Simulation summary

Compound, System, Theory, Remark, ¹⁷O quadrupole coupling C_Q (eQV_zz/h) [MHz]
amorphous oxide with a metal composition of In:Ga:Zn = 2:3:1, "O atom (bonded to 1 In, 1 Ga and 1 Zn; 2.92 Å from the defect) at an O vacancy holding one H (charge -1; as H on metal; the missing O was bonded to 1 In, 1 Ga and 2 Zn; nearest metals Zn at 1.8 Å, Zn at 1.9 Å, Ga at 2.1 Å, In at 2.4 Å and In at 3.4 Å)", HSE06 on r²SCAN geometries, "such values missed their lab check; a learned potential made the glass; metals trap two of the electrons, and in HSE06 such forms are almost never as stable as charge +1", 4.58